MFM capacitor at V = 0 (film: Pca21 Hf₀.₅Zr₀.₅O₂ (001), both electrodes: TiN (111) with Ti termination), 8 cation planes thick, ordered alloy, rock-salt TiN strained to fit the film, abrupt single-domain model, polarization counted from cubic fluorite, with Nb in place of all the outermost cations and 1/2 O added for each outermost cation at its top interface | r²SCAN+rVV10 (remark: not checked against measurements) | Φ_Bn(P↑) − Φ_Bn(P↓), averaged over both interfaces 0.16 eV | energy difference between polarization states (up minus down) -0.46 J/m² | first-order offset voltage applied to the top electrode to make P_up and P_down equally stable 0.47 V
ferroelectric o-phase (Pca21) Hf₀.₅Zr₀.₅O₂ (111) layer between two grounded Ru (0001) contacts, 6 cation planes thick, ordered alloy, hcp Ru strained to fit the film, abrupt single-domain model, polarization counted from cubic fluorite, with Sn in place of all the outermost cations at its top interface | LDA on r²SCAN+rVV10 geometries (remark: not checked against measurements) | Φ_Bn(P↑) − Φ_Bn(P↓), averaged over both interfaces -0.26 eV | energy difference between polarization states (up minus down) -0.43 J/m²
a shorted capacitor of polar (Pca21) Hf0.5Zr0.5O2 (001) between RuAl(110) electrodes, 8 cation planes thick, ordered alloy, CsCl-type RuAl strained to fit the film, abrupt single-domain model, polarization counted from cubic fluorite, with 1/2 O removed and 1/2 F added for each outermost cation at its top interface | RPBE on r²SCAN+rVV10 geometries (remark: not checked against measurements) | Φ_Bn(P↑) − Φ_Bn(P↓), averaged over both interfaces 0.34 eV | energy difference between polarization states (up minus down) -0.23 J/m²
a shorted capacitor of polar (Pca21) Hf0.5Zr0.5O2 (001) between O-ended RuO2(100) electrodes, 8 cation planes thick, ordered alloy, rutile RuO2 strained to fit the film, abrupt single-domain model, polarization counted from cubic fluorite, with 1/2 O added for each outermost cation at its top interface | LDA on r²SCAN+rVV10 geometries (remark: not checked against measurements; sensitive to spin) | Φ_Bn(P↑) − Φ_Bn(P↓), averaged over both interfaces 0.62 eV
MFM capacitor at V = 0 (film: Pca21 Hf₀.₅Zr₀.₅O₂ (001), both electrodes: IrO₂ (100) with O termination), 8 cation planes thick, ordered alloy, rutile IrO2 strained to fit the film, abrupt single-domain model, polarization counted from cubic fluorite, with 1 O added for each outermost cation at its top interface | r²SCAN+rVV10 (remark: not checked against measurements; carriers spilled into the film in r2SCAN+rVV10, so barriers and fields reflect a pinned band edge, not the interface) | Φ_Bn(P↑) − Φ_Bn(P↓), averaged over both interfaces 1.56 eV | first-order offset voltage applied to the top electrode to make P_up and P_down equally stable 0.98 V
a shorted capacitor of polar (Pca21) ZrO2 (001) between Ti-ended TiN(111) electrodes, 8 cation planes thick, rock-salt TiN strained to fit the film, abrupt single-domain model, polarization counted from cubic fluorite, with 1 O added for each outermost cation at its top interface | r²SCAN+rVV10 (remark: not checked against measurements) | Φ_Bn(P↑) − Φ_Bn(P↓), averaged over both interfaces 0.13 eV | energy difference between polarization states (up minus down) -0.31 J/m² | first-order offset voltage applied to the top electrode to make P_up and P_down equally stable 0.31 V
short-circuited capacitor of tetragonal P4mm PbTiO₃(001) with VN(001) electrodes, 16 cation planes thick, ending in TiO2 below and PbO above, rock-salt VN strained to fit the film, abrupt single-domain model | LDA on r²SCAN+rVV10 geometries (remark: not checked against measurements; the electrode is strained by up to 5.3%; sensitive to spin; carriers spilled into the film in r2SCAN+rVV10, so barriers and fields reflect a pinned band edge, not the interface; electrons in the film probably pin an interface's barrier; sensitive to the k-mesh) | Φ_Bn(P↑) − Φ_Bn(P↓), averaged over both interfaces 0.17 eV
ferroelectric o-phase (Pca21) HfO₂ (001) layer between two grounded Mo (110) contacts, 8 cation planes thick, bcc Mo strained to fit the film, abrupt single-domain model, polarization counted from cubic fluorite, with 1/2 O added and 1/2 H added for each outermost cation at its top interface | LDA on r²SCAN+rVV10 geometries (remark: not checked against measurements) | Φ_Bn(P↑) − Φ_Bn(P↓), averaged over both interfaces -0.31 eV | energy difference between polarization states (up minus down) -0.10 J/m²
wurtzite AlN(0001) thin-film capacitor with its top and bottom Pt(111) electrodes shorted together, 8 cation planes thick, fcc Pt strained to fit the film, abrupt single-domain model, with 1/3 N added for each outermost cation at its top interface | r²SCAN+rVV10 (remark: not checked against measurements; an electrode reconstructed) | Φ_Bn(P↑) − Φ_Bn(P↓), averaged over both interfaces 0.19 eV | energy difference between polarization states (up minus down) -0.09 J/m² | first-order offset voltage applied to the top electrode to make P_up and P_down equally stable 0.03 V
ferroelectric o-phase (Pca21) HfO₂ (001) layer between two grounded W (110) contacts, 8 cation planes thick, bcc W strained to fit the film, abrupt single-domain model, polarization counted from cubic fluorite, with 1/2 O added and 1/2 H added for each outermost cation at its top interface | TASK on r²SCAN+rVV10 geometries (remark: not checked against measurements) | Φ_Bn(P↑) − Φ_Bn(P↓), averaged over both interfaces -0.32 eV
a shorted capacitor of polar (Pca21) Hf0.5Zr0.5O2 (111) between Ir(111) electrodes, 6 cation planes thick, ordered alloy, fcc Ir strained to fit the film, abrupt single-domain model, polarization counted from cubic fluorite, with 1/2 O removed and 1/2 F added for each outermost cation at its top interface | RPBE on r²SCAN+rVV10 geometries (remark: not checked against measurements) | Φ_Bn(P↑) − Φ_Bn(P↓), averaged over both interfaces 0.03 eV | energy difference between polarization states (up minus down) 0.01 J/m²
short-circuited Pt(111)/Hf₀.₅Zr₀.₅O₂(111)/Pt(111) capacitor with the film in the ferroelectric Pca2_1 phase, 6 cation planes thick, ordered alloy, fcc Pt strained to fit the film, abrupt single-domain model, polarization counted from cubic fluorite, with Y in place of all the outermost cations and 1/2 O removed for each outermost cation at its top interface | LDA on r²SCAN+rVV10 geometries (remark: not checked against measurements; an electrode reconstructed) | Φ_Bn(P↑) − Φ_Bn(P↓), averaged over both interfaces -0.34 eV | energy difference between polarization states (up minus down) 0.05 J/m²
wurtzite Al₀.₆₇Sc₀.₃₃N(0001) thin-film capacitor with its top and bottom Mo(110) electrodes shorted together, 8 cation planes thick, ordered alloy with zigzag chains of the rarer cation, bcc Mo strained to fit the film, abrupt single-domain model, with Nb in place of the metal of the electrode's first plane at its top interface | r²SCAN+rVV10 (remark: not checked against measurements) | Φ_Bn(P↑) − Φ_Bn(P↓), averaged over both interfaces 0.14 eV | energy difference between polarization states (up minus down) 0.44 J/m² | first-order offset voltage applied to the top electrode to make P_up and P_down equally stable -0.20 V
wurtzite-structured AlN(0001) thin film with ruthenium (0001) top and bottom electrodes shorted together, 8 cation planes thick, hcp Ru strained to fit the film, abrupt single-domain model, with 1 N added for each outermost cation at its top interface | LDA on r²SCAN+rVV10 geometries (remark: not checked against measurements) | Φ_Bn(P↑) − Φ_Bn(P↓), averaged over both interfaces -0.07 eV | energy difference between polarization states (up minus down) -3.03 J/m²